Calculated properties

rhombohedral Al7GaO12 in R-3 by the Bethe-Salpeter equation for an X-ray absorption spectrum (on r2SCAN's bands) (remark: at one of O's 4 sites) => X-ray absorption cross section at the first maximum of the oxygen K edge from the Bethe–Salpeter equation 2.74 Mb
BaCa2(CO3)2F2 in Cmcm by hybrid DFT (HSE06) => computed energy gap 6.85 eV